r2SCAN+rVV10 predicts that C8H12N2S2Zn2 [Cmc21] has an elastic constant C44 of 13.5 GPa, an elastic constant C55 of 11.2 GPa and an elastic constant C66 of 10.3 GPa.
r2SCAN meta-GGA predicts that BiB2O4F [P32] has an elastic constant C15 of -7.0 GPa.